scheelite-type YVO4 ((100) in-plane biaxial strain of -1%) was studied in DD-RSH-CAM, where its theoretical smallest valence-to-conduction band gap at the same k-point equals 5.792 eV. In the lab, unstrained YVO4 (I41/amd) shows a band gap of 3.8 eV.